Computed values

wurtzite ZnO [P63mc], Fe on Zn's site, charge +1, spin 5/2, about C3v symmetry, nucleus: Zn with 4 O at 1.95 to 2.03 Å, 3.26 Å from the atom with the most spin, mean of 9 alike
functional: PBEsol on HSE06 geometries
remark: the isotropic part lacks core polarization
⁶⁷Zn isotropic hyperfine interaction A_iso: 1.11 MHz
axial hyperfine parameter b(⁶⁷Zn) (where A∥ = a + 2b): 0.28 MHz

ZnGaInO4 [P2/m], Li_Zn defect, Ga and Zn ordered in rows, charge +1, spin 1, about C1 symmetry, nucleus: Zn with 4 O at 1.94 to 1.98 Å, 2.54 Å from the atom with the most spin
functional: r²SCAN on HSE06 geometries
remark: the isotropic part lacks core polarization
⁶⁷Zn isotropic hyperfine interaction A_iso: -9.58 MHz
axial hyperfine parameter b(⁶⁷Zn) (where A∥ = a + 2b): 1.69 MHz